Calculated properties

Task: estimate the DFT-PBEsol result for Zn2SnAs3 [Cc].
Answer: lowest ω_opt(Γ) (< 0 if imaginary) 47.36 cm^-1